According to AM05, In₂Ga₅P₇ (Imm2) (remark: doubtful: it includes the strain energy of another functional's geometry) has a heat of formation of -0.34 eV atom⁻¹.